Simulation summary

Crystal	Symmetry	System	Functional	Remark	Highest phonon wavenumber at q = 0 (without LO–TO splitting) [cm^-1]
NbCuSn	P63/mmc	-	HISS	without LO-TO splitting	216
tetragonal Cu2AgMg	No. 119	-	EAM (force field)	without LO-TO splitting	324
B19 IrW	No. 51	(100) plane strained biaxially by +1.5%	DFT (PBEsol)	without LO-TO splitting	185
monoclinic ordered Ga0.25Al0.75P0.25As0.75	No. 6	-	DFT (PBEsol)	without LO-TO splitting	409
tetragonal CuW2Ta2	No. 139	-	MACE-MPA-0 (machine-learned potential)	without LO-TO splitting	164
orthorhombic AuLaO3	No. 40	-	HSE06 hybrid DFT	without LO-TO splitting	682
AuCdAlTe3	Cm	-	GAM	without LO-TO splitting	292
orthorhombic AlHf2Si2	No. 71	(010) plane strained biaxially by +0.8%	DFT (PBEsol)	without LO-TO splitting	453
tetragonal CdSiN2	No. 122	-	SOGGA	without LO-TO splitting	901
monoclinic PtLi2K2O4	No. 12	+0.5% [001] uniaxial strain	HSE06 hybrid DFT	without LO-TO splitting	713
rhombohedral Al4In3P7	No. 160	lattice fixed to that of In3Al4As7	PET-OMat-S (machine-learned potential)	without LO-TO splitting	397
hexagonal SnMn	No. 191	-	r2SCAN meta-GGA	without LO-TO splitting	270
triclinic AlPS2Se2	No. 1	-	r2SCAN meta-GGA	without LO-TO splitting	522
trigonal RuNb2	No. 164	P = 8 GPa	HSE06 hybrid DFT	without LO-TO splitting	269
orthorhombic PbCdPAs	No. 24	-	r2SCAN meta-GGA	without LO-TO splitting	287
monoclinic ordered Zr0.5Ti0.5Se2	No. 10	-	rVV10	without LO-TO splitting	264